Simulation summary

Within sX-LDA, CdHg2ZnTe4 (space group No. 82) is found to have a theoretical direct band gap of 0.736 eV. NaS (space group No. 64) (+0.75% shear deformation between [100] and [010]) was studied in PBEsol (remark: doubtful: it relaxed to a cell whose proportions differ from the given one's by over 8%), where its theoretical direct band gap equals 1.761 eV.